Calculated properties

harmonic transition-state theory on optB88-vdW//rev-vdW-DF2 predicts that the reaction IrCp(CO)2* → Ir(CO)2* + (Cp)* on Ir(211) precovered with 5.5 H per nm² (in-plane cell area 1.82 nm²) (remark: the same calculation in rev-vdW-DF2 missed its lab check on clean surfaces' barriers; an adsorbate's ring lies on the surface, and has nearly left its metal; the saddle is mainly another motion than the bond's breaking; may be too fast, as any rise to the separated fragments isn't counted) has a 200 °C forward rate constant, log10(k/s⁻¹) of 11.7, a 300 °C forward rate constant, log10(k/s⁻¹) of 11.9 and a 400 °C forward rate constant, log10(k/s⁻¹) of 12.1.
harmonic transition-state theory on RPBE//rev-vdW-DF2 gives the surface reaction CHCC(O)CHCHCC_ads → CHCCCHCHCC_ads + O_ads on single-crystal Rh(100) a 200 °C forward rate constant, log10(k/s⁻¹) of -0.8, a 300 °C forward rate constant, log10(k/s⁻¹) of 1.7, a 400 °C forward rate constant, log10(k/s⁻¹) of 3.4 and a log10 of the site-normalized backward rate constant in s⁻¹ at unit coverages, 300 °C of 2.2.
harmonic transition-state theory on rev-vdW-DF2 gives the elementary step AlH3(N(CH3)3)(ads) → AlH3(ads) + N(CH3)3(ads) on Ru(0001) bearing a Cl precoverage of 5.9 nm⁻² (in-plane cell area 1.02 nm²) (remark: this method missed its lab check on clean surfaces' barriers; the barrier may be too high, as the path starts above the reactants' lowest state; may be too fast, as any rise to the separated fragments isn't counted) a 200 °C forward rate constant, log10(k/s⁻¹) of -3.8, a 300 °C forward rate constant, log10(k/s⁻¹) of -0.7, a 400 °C forward rate constant, log10(k/s⁻¹) of 1.4 and a decadic logarithm of the reactive sticking coefficient at 300 °C in the absence of blocking by the layer of 0.0.
harmonic transition-state theory on RPBE//rev-vdW-DF2 predicts that the reaction MoO2(acac)2* + O* → MoO2(CH3C(O)CC(CH3)O)(acac)* + OH* on Mo(110) precovered with 4.6 O per nm² (1.75 nm² cell, acac: acetylacetonate) (remark: may be too fast, as any rise to the separated fragments isn't counted) has a log₁₀(k_1/s⁻¹), forward step, per site with θ = 1 for each adsorbed reactant, T = 200 °C of -0.1, a log₁₀(k_1/s⁻¹), forward step, per site with θ = 1 for each adsorbed reactant, T = 300 °C of 2.3 and a log₁₀(k_1/s⁻¹), forward step, per site with θ = 1 for each adsorbed reactant, T = 400 °C of 3.9.
harmonic transition-state theory on RPBE//rev-vdW-DF2 gives the reaction SiH3CH3* → CH3* + SiH3* on Si-terminated tetragonal MoSi2(112) precovered with 16.9 F per nm² (1.24 nm² cell) (remark: the surface itself rearranges; the layer has a lower arrangement that the search missed; the layer rearranges into a higher form than its reference, and a lower one may exist; may include a further rebuilding of the surface; the reactant is unbound in this method, so this means little) a 200 °C forward rate constant, log10(k/s⁻¹) of -36.9, a 300 °C forward rate constant, log10(k/s⁻¹) of -28.7 and a 400 °C forward rate constant, log10(k/s⁻¹) of -22.9.